According to GGA-PBEsol, B3 AlAs (-1.6% biaxial strain in the (110) plane) (remark: doubtful: the result may have an error that comes from the set-up or the analysis) has a conduction-band effective mass of 0.32 m_e. Experiment gives unstrained AlAs (F-43m) an electron mass of 0.71 m_e (low temperature).